{"compound": "MgTi₃Se₆", "space_group": "P2₁/m, #11", "method": "r2SCAN+rVV10", "d_NN(Ti–Se) [Å]": 2.48, "d_NN(Mg–Se) [Å]": 2.64}
{"compound": "MnV₂O₄", "space_group": "P1, #1", "method": "r2SCAN+U", "d_NN(V–O) [Å]": 1.91, "d_NN(Mn–O) [Å]": 2.00}
{"compound": "HfPtCu₄", "space_group": "F-43m, #216", "method": "r²SCAN", "Cu–Cu nearest-neighbor distance [Å]": 2.40, "d_NN(Hf–Cu) [Å]": 2.83, "d_NN(Pt–Cu) [Å]": 2.83}
{"compound": "Ag₄ZnCl₆", "space_group": "Cc, #9", "method": "r2SCAN+rVV10", "d_NN(Zn–Cl) [Å]": 2.24, "d_NN(Ag–Cl) [Å]": 2.52}
{"compound": "RhSbS₃", "space_group": "P2₁/m, #11", "method": "r2SCAN+rVV10", "d_NN(Rh–S) [Å]": 2.36, "d_NN(Sb–S) [Å]": 2.47}
{"compound": "NdRu₂Si₂", "space_group": "I4/mmm, #139", "method": "r²SCAN", "d_NN(Ru–Si) [Å]": 2.37, "d_NN(Nd–Ru) [Å]": 3.23}
{"compound": "Ag₂TeO₄ (silver tellurate)", "space_group": "Pbam, #55", "method": "r²SCAN", "d_NN(Te–O) [Å]": 1.87, "d_NN(Ag–O) [Å]": 2.41}
{"compound": "FrMnF₄·2H₂O", "space_group": "C2/c, #15", "method": "r2SCAN+U", "d_NN(O–H) [Å]": 0.98, "d_NN(H–F) [Å]": 1.66, "d_NN(Mn–F) [Å]": 1.86, "d_NN(Fr–F) [Å]": 3.11}
{"compound": "CrNi2Pt", "space_group": "I-4m2", "method": "r²SCAN", "d_NN(Cr–Ni) [Å]": 2.57, "d_NN(Ni–Pt) [Å]": 2.57}
{"compound": "Li4CrF7", "space_group": "F-43m", "method": "r2SCAN+U", "d_NN(Li–F) [Å]": 1.77, "d_NN(Cr–F) [Å]": 1.93}
{"compound": "Zr5Fe2Pd", "space_group": "I4/mcm", "method": "r²SCAN", "d_NN(Zr–Fe) [Å]": 2.67, "d_NN(Zr–Pd) [Å]": 2.79}
{"compound": "CaLaRh₂N₂", "space_group": "P-4m2, #115", "method": "r²SCAN", "d_NN(Rh–N) [Å]": 1.89, "d_NN(Ca–N) [Å]": 2.57, "d_NN(La–N) [Å]": 2.65}
{"compound": "Ca₃AuIn₂", "space_group": "P4/mmm, #123", "method": "r²SCAN", "d_NN(Ca–Au) [Å]": 3.15, "d_NN(Ca–In) [Å]": 3.30}
{"compound": "CoIrAsO₆", "space_group": "P-31c, #163", "method": "r2SCAN+U", "d_NN(As–O) [Å]": 1.85, "d_NN(Ir–O) [Å]": 1.95, "d_NN(Co–O) [Å]": 2.12}
{"compound": "La₈SiBi₃Te₄", "space_group": "R-3m, #166", "method": "r2SCAN+rVV10", "d_NN(La–Si) [Å]": 3.10, "d_NN(La–Bi) [Å]": 3.24, "d_NN(La–Te) [Å]": 3.27}
{"compound": "Nb₄Fe₄Si₇", "space_group": "I4/mmm, #139", "method": "r²SCAN", "d_NN(Fe–Si) [Å]": 2.32, "Si–Si nearest-neighbor distance [Å]": 2.38, "d_NN(Nb–Si) [Å]": 2.65}
{"compound": "Fe2TiGa", "space_group": "P4/mmm", "method": "r²SCAN", "d_NN(Fe–Ga) [Å]": 2.57, "d_NN(Fe–Ti) [Å]": 2.57}
{"compound": "C₈H₁₄O₁₂Sr₂", "space_group": "P2₁/c, #14", "method": "r2SCAN+rVV10", "d_NN(H–O) [Å]": 0.97, "d_NN(H–C) [Å]": 1.09, "d_NN(C–O) [Å]": 1.26, "d_NN(Sr–O) [Å]": 2.53}
{"compound": "RbPdI₂Br₆", "space_group": "P1, #1", "method": "r2SCAN+rVV10", "d_NN(Pd–Br) [Å]": 2.45, "d_NN(I–Br) [Å]": 2.69, "d_NN(Rb–Br) [Å]": 3.42}
{"compound": "Zr₂RuB₆", "space_group": "Pbam, #55", "method": "r²SCAN", "B–B nearest-neighbor distance [Å]": 1.72, "d_NN(Ru–B) [Å]": 2.29, "d_NN(Zr–B) [Å]": 2.50}
{"compound": "YbFeNiGe₂", "space_group": "I-4m2, #119", "method": "r²SCAN", "d_NN(Fe–Ge) [Å]": 2.37, "d_NN(Ni–Ge) [Å]": 2.37, "d_NN(Yb–Ge) [Å]": 3.11}
{"compound": "Au₅In₂", "space_group": "C2/m, #12", "method": "r²SCAN", "Au–Au nearest-neighbor distance [Å]": 2.81, "d_NN(Au–In) [Å]": 2.83}
{"compound": "K₃Sm₃ThSe₈", "space_group": "R-3m, #166", "method": "r2SCAN+rVV10", "d_NN(Th–Se) [Å]": 2.92, "d_NN(Sm–Se) [Å]": 2.93, "d_NN(K–Se) [Å]": 3.30}
{"compound": "BaPd₃Ag₂", "space_group": "P6/mmm, #191", "method": "r²SCAN", "d_NN(Pd–Ag) [Å]": 2.75, "d_NN(Ba–Ag) [Å]": 3.27}
{"compound": "Ba8MgAg2", "space_group": "Cm", "method": "r²SCAN", "d_NN(Ba–Ag) [Å]": 3.45, "d_NN(Ba–Mg) [Å]": 3.86}
{"compound": "Ta3VRu2", "space_group": "Cmmm", "method": "r²SCAN", "d_NN(Ta–V) [Å]": 2.69, "d_NN(Ta–Ru) [Å]": 2.71}
{"compound": "Cs₂Rb₂Sb₂O₅", "space_group": "Cm, #8", "method": "r2SCAN+rVV10", "d_NN(Sb–O) [Å]": 1.91, "d_NN(Rb–O) [Å]": 2.76, "d_NN(Cs–O) [Å]": 3.06}
{"compound": "Ti₂VNiIr₂Al₂", "space_group": "P-4m2, #115", "method": "r²SCAN", "d_NN(Ir–Al) [Å]": 2.60, "d_NN(Ni–Al) [Å]": 2.60, "d_NN(Ti–Ir) [Å]": 2.62, "d_NN(Ti–Ni) [Å]": 2.62, "d_NN(Ti–V) [Å]": 2.64}
{"compound": "La₃PdAg₂", "space_group": "Cmmm, #65", "method": "r²SCAN", "d_NN(La–Pd) [Å]": 3.09, "d_NN(La–Ag) [Å]": 3.24}
{"compound": "Zr₆GeAs₃P₂", "space_group": "C2/m, #12", "method": "r²SCAN", "d_NN(Zr–P) [Å]": 2.60, "d_NN(Zr–Ge) [Å]": 2.70, "d_NN(Zr–As) [Å]": 2.71}
{"compound": "TiAu₆In₂", "space_group": "C2/m, #12", "method": "r²SCAN", "Au–Au nearest-neighbor distance [Å]": 2.81, "d_NN(Au–In) [Å]": 2.83, "d_NN(Ti–Au) [Å]": 2.85}
{"compound": "Bi₄Au₃O₁₂", "space_group": "Im-3, #204", "method": "r²SCAN", "d_NN(Au–O) [Å]": 2.00, "d_NN(Bi–O) [Å]": 2.27}